First-principles data

a free pair of neutral lithium and manganese atoms (lowest electronic state found, head-on collision, by centre-of-mass energy) was studied in scalar-relativistic MP2 (remark: not checked against measurements), where its r_min at 1 eV equals 2.089 angstrom, its r_min at 10 eV equals 1.129 angstrom, its r_min at 30 eV equals 0.860 angstrom, its r_min at 100 eV equals 0.616 angstrom, its r_min at 300 eV equals 0.4172 angstrom and its r_min at 1000 eV equals 0.2584 angstrom.
the gas-phase reaction MoOCl4 + cyclo[OSiH2OSiH2OSiH2OSiH2] → MoO(OSiH2OSiH2OSiH2OSiH2Cl)Cl3 (second reactant: a molecular model of a siloxane ring of four Si; surface modeled: silica) was studied in PBE0-D3(BJ)//ωB97X-D3(BJ) (remark: not checked against measurements), where its Δ‡H at 298 K (singlet PES, referenced to separated reactants) equals 55.8 kJ mol⁻¹.
Within B2GP-PLYP-D3(BJ)//ωB97X-D3(BJ), the gas-phase dissociation SH(OiPr) → S(OiPr) + H (remark: not checked against measurements) is found to have a bond dissociation energy (BDE) at 0 K of 3.10 eV.
The reaction Al(OCH3)* + F* + Si(CH3)3(OCH3)(g) → Al(OCH3)2* + SiF(CH3)3(g) at a top Al atom (originally bonded to 2 O and 2 F) on non-crystalline Al2O3 with 7.2 F atoms per square nanometre (1.11 nm² cell) was studied in HSE06-D3(BJ)//r2SCAN+rVV10 (remark: not checked against measurements; one patch of a glass that a learned potential made; the surface is metastable, as it has a lower form), where its energy of reaction for ligand uptake equals -0.02 eV.
The reaction O-H* + PCl3 → O-PCl2* + HCl on a-Si2N2O with NH2, OH and NH surface densities of 1.7, 3.4 and 3.4 nm⁻² (1.18 nm² cell, gas at 10 Pa) was studied in transition-state theory on optB88-vdW//r2SCAN+rVV10 (remark: r2SCAN+rVV10 missed its lab check on sticking probabilities; its edge-sharing tetrahedra may be unusually reactive; one patch of a glass that a learned potential made; the adsorbed by-product has given its proton to another atom; the slab has a lower form; with estimated vibrations), where its log10 of the net turnover frequency in s⁻¹ at 150 °C, neglecting competing reactions equals -5.6, its log10 of the net turnover frequency in s⁻¹ at 250 °C, neglecting competing reactions equals -4.8, its log10 of the net turnover frequency in s⁻¹ at 350 °C, neglecting competing reactions equals -4.2 and its log10 of the net turnover frequency in s⁻¹ at 450 °C, neglecting competing reactions equals -3.7.
Within HSE06 on r2SCAN+rVV10 geometries, Pca2₁ ZrO2 with Y on 6.25% and Nb on 6.25% of the cation sites ((001) film at 0% biaxial strain, one quasi-random Zr28Y2Nb2O64 cell, lowest unconstrained path found for polarization reversal in 32 formula units) (remark: not checked against measurements) is found to have a ferroelectric switching energy barrier of 26.0 meV per formula unit.
Si-doped InAs (F-43m, 2.8×10²⁰ cm⁻³, 1.56% of In sites substituted) (periodic array of neutral dopants, at the undoped r2SCAN+rVV10 lattice, no spin-orbit coupling) was studied in LAK on r2SCAN geometries (remark: not checked against measurements; the Fermi level is uncertain; the sampled k-points may miss some valleys), where its EF − EC equals 1.076 eV.
Within ωB97M-V with measured sublimation enthalpies and rev-vdW-DF2's formation energy of the solid, the reaction Ti(N(CH3)2)3Cp(g) + Al(CH3)3(g) → TiAl(s) + 15/4 C2H4(g) + 3 HCN(g) + 7/2 CH4(g) (remark: this method missed its lab check) is found to have a reaction enthalpy ΔH at T = 298 K of 4.53 eV.
an K atom dissolved interstitially in amorphous TiO2 (charge +1, mean over cells) was studied in r²SCAN (remark: a learned potential made the glass), where its Bader charge of K at the start of migration equals 0.86 e, its total magnetisation at the starting point of the migration path equals 0 Bohr magnetons, its distance from K to its nearest atom at the start of migration equals 2.51 angstrom and its lattice strain energy of the amorphous network before the migration jump equals 0.44 eV.
Within harmonic transition-state theory on rev-vdW-DF2, the surface step NH* + O* → OH* + N* over Si-terminated Mo3Si(110) (remark: this method missed its lab check on barriers) is found to have a log10 of the forward rate constant in s⁻¹ at 200 °C, per site at unit coverages of 6.5, a log10 of the forward rate constant in s⁻¹ at 300 °C, per site at unit coverages of 7.6, a log10 of the forward rate constant in s⁻¹ at 400 °C, per site at unit coverages of 8.4 and a log10(k_rev/s⁻¹) at 300 °C, per site at unit coverages of 12.7.
Within r2SCAN+rVV10 with spin–orbit coupling, Ti adatom on free-standing monolayer GaSe (remark: the same atoms are lower as another defect; such values missed their lab check) is found to have a transition level ε(0/+) measured from the VBM of 0.67 eV, a transition level ε(0/+) measured down from the CBM of 1.90 eV, an ε(+1/0) − E_vac of -5.39 eV, a transition level ε(−/0) measured from the VBM of 2.03 eV, a transition level ε(−/0) measured down from the CBM of 0.54 eV and an ε(0/-1) − E_vac of -4.03 eV.
Within RPBE ΔSCF on r2SCAN+rVV10 geometries, a Ru atom (bonded to 4 O, and to 2 Al and 2 Ru of the surface) of intact adsorbed RuO4 on clean RuAl(110) slab (coverage 1.00 per nm²) (remark: its lab check passed, but had no case like this; partly dissociated, with a bond stretched by over 18%; at best metastable, as a reacted form is lower; less sure for a transition metal in a compound) is found to have a Ru 3d5/2 binding energy shift relative to the substrate peak of 0.85 eV.